First-principles data

We ran scalar-relativistic r²SCAN on a single gas-phase pair of neutral In and Ta atoms (lowest state found, V(r)/(Z_1Z_2e²/4πε_0r)) (remark: not checked against measurements) and found that its screening function φ(0.4 Å) is 0.0618, its screening function φ(0.45 Å) is 0.0479, its screening function φ(0.5 Å) is 0.0377, its screening function φ(0.6 Å) is 0.0245, its screening function φ(0.7 Å) is 0.0163 and its screening function φ(0.8 Å) is 0.0109.
When oxygen vacancy in amorphous mixed Ga–Zn oxide, metal ratio Ga:Zn = 5:1 (structure 2, 174 atoms per cell) is calculated with r2SCAN meta-GGA (remark: a learned potential made the glass; not checked against measurements; the RPA puts such levels lower in energy), the Ec − E(+2/0), lowest-energy site for each charge state is 0.07 eV.
When Hf₀.₅Zr₀.₅O₂:Gd,Ti (P21/c monoclinic), Gd on 12.5% and Ti on 6.25% of cation sites, compensating vacancies on 3.12% of O sites (fully relaxed Hf₁₃Zr₁₃Gd₄Ti₂O₆₂ supercell, one special quasi-random structure) is calculated with HSE06 hybrid DFT (remark: not checked against measurements; 4f levels left out), the calculated bandgap (counting any defect levels) is 4.66 eV.
We ran r²SCAN+rVV10 on the reaction Si-C + NH3 → Si-NH2 + H-C of one molecule with one Si-C bond in a-SiOCN (11 at.% H, Si₄₀O₄₀N₁₈C₁₀H₁₄ supercell) (at one 1.98 Å bond picked for a low transition state and for a low product, with the attacked Si bonded to 2 O, 1 N and 1 C, and the leaving C to 2 H and 2 Si at angles of 97°, 109° and 140° to the bond) (remark: barely checked against measurements; the glass is a bond-switching model; other bonds change too; probably about 0.2 eV too low, to judge by coupled cluster on molecules; includes the molecule's move from another atom, where it may react more easily) and found that its reaction barrier measured from the molecule's most stable state beside the bond is 0.60 eV.
When the reaction Al(Me-amd)(CH3)* → Al(Me-amd)* + CH3* on Rh(111) (Me-amd: N,N'-dimethylacetamidinate) is calculated with RPBE//rev-vdW-DF2 (remark: this method puts whole depositions too far uphill), the reaction energy at infinite separation of the adsorbed species is -0.34 eV.
We ran HSE06 hybrid DFT on interstitial Hf inside the layer in free-standing monolayer 1T-HfSe2 (remark: depends on the cell's size; the same atoms are lower as another defect; not checked against measurements) and found that its binding energy of the free neutral atom to the sheet (positive if bound) is 3.83 eV.
We ran rev-vdW-DF2 on Al-terminated Al₃Ti(110) with an adsorbed Si atom (remark: this method missed its lab check) and found that its formation energy w.r.t. SiH₄(g) + H₂(g) is -0.25 eV.
When the gas-phase ion-pair formation e⁻ + Al(Me-amd) → Al⁺ + Me-amd⁻ + e⁻ (Me-amd: N,N'-dimethylacetamidinato) is calculated with r²SCAN-D4//ωB97X-D3(BJ) (remark: not checked against measurements), the minimum energy thermochemically required for the reaction at 0 K is 8.76 eV.
When a surface O atom (bonded to Si, and to Mo of the adsorbate; 0.3 Å below the adsorbate-free surface's top heavy atom) beside the adsorbed product of the step O-Mo(NtBu)2(NMe2)* + H → O-Mo(NtBu)2* + HNMe2 (earlier: Mo(NtBu)2(NMe2)2 binds at O-H and loses NMe2 as HNMe2) on (101)-oriented α-cristobalite SiO₂ with a single-silanol surface concentration of 4.9 × 10¹⁴ cm⁻² (surface coverage 0.61 nm⁻²) is calculated with r²SCAN ΔSCF on r²SCAN+rVV10 geometries (remark: its lab check passed, but had no case like this; the product may have lower forms), the O 1s BE (vs. E_vac of the adsorbate-free surface, one-point calibration to experiment) is 536.52 eV, the O 1s chemical shift referenced to the substrate's own O 1s line is -1.45 eV, the O 1s BE shift from the substrate line (initial-state part only) is -0.50 eV and the ΔBE_final(O 1s) vs. substrate peak is -0.95 eV.
When the reaction BClI₂(g) + e⁻ → BClI⁻(g) + I(g) is calculated with ωB97M-V//ωB97X-D3(BJ) (remark: not checked against measurements), the minimum energy thermochemically required for the reaction at 0 K is 1.61 eV.
We ran DLPNO-CCSD(T)/CBS//B3LYP-D4 plus ωB97M-V/SMD solvation on the aqueous reaction Br2 + GeH2(GeH3)2 → HBr + GeHBr(GeH3)2 (undissociated molecules at 1 mol/L in pure water, no explicit solvent) (remark: checked against only a few measurements) and found that its ΔrG(25 °C) is -187.7 kJ mol⁻¹.
When carborundum [No. 186] (4H polytype, [21̄1̄0] uniaxial tension, all other stress components zero) is calculated with r2SCAN meta-GGA, the tensile Cauchy stress σ at a strain of 15% is 49.3 GPa, the tensile Cauchy stress σ at a strain of 17.5% is 53.3 GPa, the tensile Cauchy stress σ at a strain of 20% is 56.2 GPa, the tensile Cauchy stress σ at a strain of 22.5% is 58.3 GPa, the tensile Cauchy stress σ at a strain of 25% is 59.5 GPa and the tensile Cauchy stress σ at a strain of 27.5% is 60.0 GPa.